First-principles data

When an O atom (bonded to 2 In, 1 Ga and 1 Zn; 2.66 Å from the defect) at an O vacancy (charge 0; the missing O was bonded to 1 In, 1 Ga and 2 Zn; nearest metals In at 1.9 Å, Zn at 2.0 Å, Zn at 2.2 Å, Ga at 2.3 Å and Zn at 3.6 Å) in amorphous InGaZnO₄ with a low mass density of 5.53 g cm⁻³ is calculated with r²SCAN (remark: such values missed their lab check; a learned potential made the glass), the C_Q(¹⁷O) is 3.69 MHz and the η_Q is 0.50.